CaMgMn2Bi4 (Pmm2) | LDA (VWN) (remark: doubtful) | DOS near EF (about ±0.2 eV): 0.501 states/eV per atom
NbZrN2 (P4/mmm, no. 123), biaxially strained by -1.2% in the (110) plane | PBEsol | DOS near EF (about ±0.2 eV): 0.445 states/eV per atom | Fermi-surface average of vF: 8.226 10⁵ m/s
MoReSe4, isolated sheet | r²SCAN | DOS near EF (about ±0.2 eV): 0.503 states/eV per atom
PtGa (P213), on the lattice of PtAl | r²SCAN | DOS near EF (about ±0.2 eV): 0.205 states/eV per atom
Co3RuSi4 (R3, no. 146) | PBE | DOS near EF (about ±0.2 eV): 0.561 states/eV per atom | spin polarization around the Fermi energy: -49.07 % | maximum spin magnetic moment on a single atom: 0.292 μB
Ir2CaAs2 (I4/mmm, no. 139), same cell size and shape as CaCo2As2 | SCAN | DOS near EF (about ±0.2 eV): 0.434 states/eV per atom
AlB2-type vanadium diboride, -0.8% strain applied along the [1-100] axis | PBE | DOS near EF (about ±0.2 eV): 0.413 states/eV per atom | Fermi-surface average of vF: 4.811 10⁵ m/s | E(ε) − E(0): 0.989 meV atom⁻¹ | uniaxial stress (tension positive): -5.152 GPa
InGa2Sb2Bi (P3m1, no. 156) | PBEsol (remark: doubtful) | DOS near EF (about ±0.2 eV): 0.044 states/eV per atom